DFT results

When the initial uptake of bis(ethylcyclopentadienyl)ruthenium after the inhibitor acetic acid (100 Pa; a full layer wherever it stays) on TiN(111), with a full layer of O in the places of the next N, and H on one O in three versus methylated amorphous SiO2 (a model of SiOCH), with 2.8 Si-CH3 and 1.4 OH per nm² (at 10 Pa precursor) is calculated with transition-state theory on rev-vdW-DF2//r2SCAN+rVV10 (no better than guessing on published processes) (remark: this method missed its lab check on sticking probabilities; first steps on ideal surfaces, not a film's selectivity; one patch of a glass that a learned potential made; the slab may have a lower form; this approach missed its lab check on selectivity; uptake on oxidised TiN is rough), the base-10 logarithm of the oxidized-TiN-to-SiOCH uptake rate ratio at 150 °C is 11.1, the base-10 logarithm of the oxidized-TiN-to-SiOCH uptake rate ratio at 250 °C is 8.0 and the base-10 logarithm of the oxidized-TiN-to-SiOCH uptake rate ratio at 350 °C is 6.0.